Within r²SCAN, La2Au3GaGe4 (P-4m2) is found to have a Ge 4p PDOS at EF (states/eV/Ge atom) of 0.23.
Within r²SCAN, CaYbZn4 (Imm2) is found to have a Ca 3d PDOS at EF (states/eV/Ca atom) of 0.52, an Yb 5d PDOS at EF (states/eV/Yb atom) of 0.85, an Yb 4f PDOS at EF (states/eV/Yb atom) of 1.00 and a Zn 3d PDOS at EF (states/eV/Zn atom) of 0.006.